DFT results

vdW-DF3-opt2 gives TaNb3Ru2 [Amm2, #38] a formation enthalpy of -0.2 eV atom⁻¹.